Cu4ZnAl (C2/m) (-1.5% biaxial strain in the (100) plane) was studied in DFT-LDA, where its density of states within about 0.2 eV of the Fermi level equals 0.267 states/eV per atom.
Within HSE, Zr₂PtAl₃ (Cmmm) is found to have a density of states within about 0.2 eV of the Fermi level of 0.417 states/eV per atom, a shear modulus (Hill average) of 74.19 GPa, a Young's modulus (Hill average) of 187.2 GPa, a Poisson's ratio (Hill average) of 0.262, a longitudinal speed of sound in a polycrystal of 5.634 km/s and a transverse speed of sound in a polycrystal of 3.200 km/s.
Within rev-vdW-DF2, TaNbSi₄ (Cm) is found to have a density of states within about 0.2 eV of the Fermi level of 0.561 states/eV per atom.
Within HISS, MoAl (Cm) is found to have a density of states within about 0.2 eV of the Fermi level of 0.497 states/eV per atom.
Within SCAN+rVV10, MgCdCu (P4/nmm) is found to have a density of states within about 0.2 eV of the Fermi level of 0.239 states/eV per atom.
Within r2SCAN+rVV10, ScZr₄Mg (Cmmm) is found to have a density of states within about 0.2 eV of the Fermi level of 1.169 states/eV per atom.
YCoP2 (I-4m2) was studied in TM, where its density of states within about 0.2 eV of the Fermi level equals 0.694 states/eV per atom and its mean Fermi velocity equals 3.347 10⁵ m/s.
SrPt₂SiAl (I4̄m2) (with the lattice vectors of SrPt₂GaAl) was studied in LAK, where its density of states within about 0.2 eV of the Fermi level equals 0.465 states/eV per atom.